First-principles data

Calculations on CeMnPuO<sub>6</sub> (No. 102) with r2SCAN+U yield a ΔE<sub>f</sub> of -2.90 eV atom⁻¹.

With r2SCAN+rVV10, we obtain for Ag<sub>2</sub>Ga<sub>2</sub>Te<sub>3</sub>S (No. 5) a B/G of 2.88, a v<sub>l</sub> of 3.53 km/s, a transverse sound velocity of 1.72 km/s, a mean sound velocity v<sub>m</sub> of 1.93 km/s, a Debye characteristic temperature of 190 K and a minimum lattice thermal conductivity of 0.42 W m⁻¹ K⁻¹.